DFT results

formula, case, method, remark, result
a free-standing (001) film of 3 cation layers cut from polar orthorhombic (Pca21) Hf0.5Zr0.5O2, "polar axis c, Hf and Zr in alternate planes, with 2 H2O taken up on each face and 1 × (H⁺ taken off on the positive face and H⁺ added on the negative face) per 26 Å² cell", LDA on r²SCAN+rVV10 geometries, not checked against measurements; sensitive to the arrangement of H, vacuum level offset ΔE_vac (positive polar face minus negative polar face) 0.44 eV
"freestanding HfO₂ membrane with (101) faces and 8 cation layers, derived from the polar oIII polymorph (Pca2_1)", "polar axis ∥ c, double-sided H₂O adsorption at 4 per 36 Å² per face", r²SCAN+rVV10, not checked against measurements; it may have no barrier to the lower form; some molecules are loosely bound and turn easily; sensitive to the arrangement of H; only metastable, "vacuum level offset ΔE_vac (positive polar face minus negative polar face) -2.25 eV; Δ(E_vac − E_VBM) relative to the bare film (bulk VBM, mean of the two faces) -0.18 eV"